crystal & symmetry & theory & formation energy [eV/atom] \\
\hline
orthorhombic La$_{2}$InSi$_{2}$ & Pbam, orthorhombic & r²SCAN & -0.77 \\
orthorhombic KZnPuSe$_{3}$ & Cmcm, orthorhombic & r2SCAN+rVV10 & -1.48 \\
rhombohedral Rb$_{2}$KSbF$_{6}$ & R3, rhombohedral & r²SCAN & -2.80 \\
Cu2Pd3Se4 & P21/c & r²SCAN & -0.29 \\
tetragonal La$_{2}$MnZnAs$_{2}$O$_{2}$ & P$\bar{4}$m2, tetragonal & r²SCAN & -2.14 \\
monoclinic Y$_{6}$As$_{3}$P$_{2}$S & C2/m, monoclinic & r²SCAN & -1.95 \\
orthorhombic LaAgAl$_{3}$ & Cmcm, orthorhombic & r²SCAN & -0.47 \\
orthorhombic Y$_{3}$Cu$_{4}$Si$_{4}$ & Immm, orthorhombic & r²SCAN & -0.69 \\